a free-standing (-111) slab of monoclinic (P21/c) ZrO2 with 6 cation layers (bare, doped with 1 Be for Zr and 1 O vacancy per 44 Å² cell, dopants in the second cation layer) was studied in r2SCAN+rVV10 (remark: not checked against measurements; includes a lasting rearrangement of the host; includes a move of the O vacancy to the surface), where its mean Be ECoN equals 3.0, its mean beryllium bond length ⟨d⟩ equals 1.577 Å, its mean Bader charge qB of beryllium equals 1.74 e, its minimum distance r_min from Be to the O vacancy site equals 4.80 Å and its mean bond-vector change far from the dopant atoms equals 0.04 Å.